1. Fe5VTi4 (P4/mmm), (1 0 1) surface plane, thickness t = 11.4 Å: r2SCAN (remark: doubtful) E_vac − EF 3.76 eV
2. Sn2TaS4Se2 (C2/m), 2D sheet, 1L: HSE06+D3(BJ) E_vac − EF 5.41 eV